Simulation summary

rhombohedral NaCeS2 in R-3m / PBEsol+SOC / largest spin moment on one atom: 0.860 μB / largest orbital moment on one atom, in size: 0.737 μB